First-principles data

* anhydrite II (CaSO4): r2SCAN static dielectric constant ε_0 6.6 [experimental value: static permittivity = 5.66]
* TiBi2O5 (space group Cmc21, no. 36): r2SCANh, of the electrons alone, at long wavelengths n_max − n_min 0.017, index of refraction (n) 2.194
* NiCrTe4 (space group C2/m): r2SCAN cell volume per atom 25.9 Å³ per atom
* η-carbide Mn3Mo3C: r2SCAN, at 300 K with vibrations equilibrium volume at 300 K (r2SCAN + phonons) 13.07 Å³ per atom
* Ga3K2 (space group I4/mmm, no. 139): r2SCAN+rVV10 elastic shear modulus 22 GPa, modulus of elasticity in tension 52 GPa
* Cu3SrSi2 (space group P6/mmm, no. 191): r2SCAN magnetization M 0.00 μB/atom
* Ta7Cu3O19 (space group P63/m, no. 176): r2SCAN+rVV10 magnetization M 0.00 μB/atom
* Ga2FeMn (space group I4/mmm, no. 139): r2SCAN+rVV10 bulk modulus B 126 GPa
* Sc4C3 (space group I-43d, no. 220): AMSET without the carriers' screening of phonons (r2SCAN's bands fitted to HSE06's, with spin-orbit coupling) relative contribution of polar optical phonons to electron scattering in the pure crystal at 300 K 88 %, ratio of the maximum n-type power factor along the best axis to the worst-axis power factor at the same carrier concentration (AMSET, 300 K) 1.0, (S²σ)_max along the best-performing axis (n-type, T = 300 K, AMSET) 16.3 μW/(cm K²), electrical conductivity at an electron concentration of 10¹⁹ cm⁻³ and 300 K (AMSET) 254 S/cm, electron mobility at n = 10¹⁹ cm⁻³ and 300 K (AMSET) 158 cm² V⁻¹ s⁻¹
* SnHgCu2Se2S2 (space group C2, no. 5): optB86b-vdW mass per unit volume 5.99 g/cm^3, energy relative to competing phases 30 meV atom⁻¹
* Y3SiN2 (space group Pmma, no. 51), treated as non-magnetic: r2SCAN formation enthalpy -1.47 eV/atom
* GaScO3 (space group Pnma, no. 62): Boltzmann equation in r2SCAN wave-like tunneling fraction of the lattice thermal conductivity at 300 K from the Boltzmann transport equation with r2SCAN 16.56 %, anisotropy factor κ_lat(max)/κ_lat(min) at T = 300 K from the BTE with the r2SCAN meta-GGA 1.12, lattice thermal conductivity along the least conductive direction at 300 K (BTE, r2SCAN) 4.82 W/m·K, average frequency-normalised phonon linewidth at 300 K (Boltzmann transport, r2SCAN) 3.11 %, average lattice thermal conductivity at 300 K from the Boltzmann transport equation with r2SCAN 5.07 W/m·K